With HSE06 on r2SCAN+rVV10 geometries, we obtain for rock salt AlN with Mg on 4.17% of the cation sites and Si on 4.17% of the cation sites (stress-free, one quasi-random Al44Mg2Si2N48 cell) (remark: the same calculation in r2SCAN+rVV10 missed its lab check) a ΔE vs. wurtzite (B4) of 306.7 meV per formula unit. With DFT (PBEsol), we obtain for Be-doped rocksalt Al0.75Sc0.25N with 12.5% cation substitution and charge-compensating vacancies on 4.17% of the nitrogen sites (fully relaxed Al30Sc12Be6N46 supercell, one special quasi-random structure) (remark: the same calculation in r2SCAN+rVV10 missed its lab check) a ΔE vs. wurtzite (B4) of 55.2 meV per formula unit.